Calculated properties

gaseous SiH(CH3)2(OH) / ωB97X-D3(BJ) / μ: 1.13 D
freestanding (210) film of orthorhombic TiO₂ (brookite, space group Pbca) with a thickness of 4 cation layers, indices for (a, b, c) = (9.2, 5.4, 5.1) Å, 4 HF(ads) per 73 Å² on each side / r²SCAN+rVV10 (remark: not checked against measurements; sensitive to the arrangement of H) / magnitude of the vacuum potential step across the slab: 0.00 eV / ionisation energy minus that of the adsorbate-free film (taken from the bulk valence band edge, mean of both sides): 0.23 eV